GaAl₇P₂As₆ (Pm, No. 6) was studied in OFR2 (remark: doubtful), where its mean electron mass equals 0.34 m_e.